Calculated properties

Crystal, Space group, System, Method, Result
hexagonal vanadium diboride, -, -, optB86b-vdW, "basal-plane resistivity scaling figure of merit (ρ_0λ) 7.807 10⁻¹⁶ Ω m²; bulk resistivity × MFP, c direction 6.272 10⁻¹⁶ Ω m²"
Hf2WCN2, P3m1, -, r2SCAN meta-GGA, "basal-plane resistivity scaling figure of merit (ρ_0λ) 8.890 10⁻¹⁶ Ω m²; bulk resistivity × MFP, c direction 52.91 10⁻¹⁶ Ω m²; polycrystalline Poisson's ratio ν (Hill average) 0.242; isotropic aggregate V_P 6.105 km/s; S-wave velocity of the polycrystalline material 3.562 km/s; Debye temperature (elastic) 522.4 K"
MoW2, I4/mmm, -, DFT (PBEsol), "basal-plane resistivity scaling figure of merit (ρ_0λ) 7.430 10⁻¹⁶ Ω m²; bulk resistivity × MFP, c direction 7.271 10⁻¹⁶ Ω m²"
L12 Co3Ta, -, +1% axial strain in the [001] direction, DFT (PBEsol), "basal-plane resistivity scaling figure of merit (ρ_0λ) 9.495 10⁻¹⁶ Ω m²; bulk resistivity × MFP, c direction 9.364 10⁻¹⁶ Ω m²; energy relative to the unstrained structure 1.015 meV atom⁻¹; uniaxial stress (tension positive) 2.785 GPa"
Nb2TiN3, P-6m2, -, r2SCAN meta-GGA, "basal-plane resistivity scaling figure of merit (ρ_0λ) 14.98 10⁻¹⁶ Ω m²; bulk resistivity × MFP, c direction 115.2 10⁻¹⁶ Ω m²; polycrystalline Poisson's ratio ν (Hill average) 0.236; isotropic aggregate V_P 8.872 km/s; S-wave velocity of the polycrystalline material 5.213 km/s; Debye temperature (elastic) 786.1 K"
Ba (barium), Im-3m, +1.2% axial strain in the [111] direction, DFT (PBEsol), "basal-plane resistivity scaling figure of merit (ρ_0λ) 23.66 10⁻¹⁶ Ω m²; bulk resistivity × MFP, c direction 22.77 10⁻¹⁶ Ω m²; energy relative to the unstrained structure 0.624 meV atom⁻¹; uniaxial stress (tension positive) 0.283 GPa"
Ta, Im-3m, -1.5% biaxial strain in the (001) plane, DFT (PBE), "basal-plane resistivity scaling figure of merit (ρ_0λ) 4.172 10⁻¹⁶ Ω m²; bulk resistivity × MFP, c direction 4.440 10⁻¹⁶ Ω m²; energy relative to the unstrained structure 5.753 meV atom⁻¹; average in-plane normal stress (+ tensile, − compressive) -3.601 GPa"
RuWN, R3m, -, DFT (PBEsol), "basal-plane resistivity scaling figure of merit (ρ_0λ) 10.34 10⁻¹⁶ Ω m²; bulk resistivity × MFP, c direction 21.15 10⁻¹⁶ Ω m²"
ZrWN, P3m1, on the lattice of TiWN, r2SCAN meta-GGA, "basal-plane resistivity scaling figure of merit (ρ_0λ) 12.65 10⁻¹⁶ Ω m²; bulk resistivity × MFP, c direction 9.210 10⁻¹⁶ Ω m²"
Al3NiCoRu, P4mm, -, r2SCAN meta-GGA, "basal-plane resistivity scaling figure of merit (ρ_0λ) 13.36 10⁻¹⁶ Ω m²; bulk resistivity × MFP, c direction 27.82 10⁻¹⁶ Ω m²; polycrystalline Poisson's ratio ν (Hill average) 0.241; isotropic aggregate V_P 7.225 km/s; S-wave velocity of the polycrystalline material 4.220 km/s; Debye temperature (elastic) 605.9 K"
delta′-niobium nitride, -, "(0001) biaxial strain, ε = -1%", r2SCAN meta-GGA, "basal-plane resistivity scaling figure of merit (ρ_0λ) 30.28 10⁻¹⁶ Ω m²; bulk resistivity × MFP, c direction 21.53 10⁻¹⁶ Ω m²; energy relative to the unstrained structure 5.118 meV atom⁻¹; average in-plane normal stress (+ tensile, − compressive) -7.903 GPa"
Mo3Ta, P4/mmm, -, DFT (PBEsol), "basal-plane resistivity scaling figure of merit (ρ_0λ) 7.210 10⁻¹⁶ Ω m²; bulk resistivity × MFP, c direction 7.224 10⁻¹⁶ Ω m²"
γ-titanium aluminide, P4/mmm, under 6 GPa, DFT (PBEsol), "basal-plane resistivity scaling figure of merit (ρ_0λ) 7.699 10⁻¹⁶ Ω m²; bulk resistivity × MFP, c direction 9.834 10⁻¹⁶ Ω m²"
NbWGeSi3, P4mm, -, DFT (PBEsol), "basal-plane resistivity scaling figure of merit (ρ_0λ) 17.22 10⁻¹⁶ Ω m²; bulk resistivity × MFP, c direction 62.87 10⁻¹⁶ Ω m²; polycrystalline Poisson's ratio ν (Hill average) 0.182; isotropic aggregate V_P 6.981 km/s; S-wave velocity of the polycrystalline material 4.353 km/s; Debye temperature (elastic) 589.2 K"
body-centered cubic lithium, -, "(111) biaxial strain, ε = -2.25%", DFT (PBE), "basal-plane resistivity scaling figure of merit (ρ_0λ) 9.148 10⁻¹⁶ Ω m²; bulk resistivity × MFP, c direction 9.303 10⁻¹⁶ Ω m²"
Os (osmium), P6_3/mmc, -, r2SCAN meta-GGA, "basal-plane resistivity scaling figure of merit (ρ_0λ) 6.536 10⁻¹⁶ Ω m²; bulk resistivity × MFP, c direction 4.335 10⁻¹⁶ Ω m²"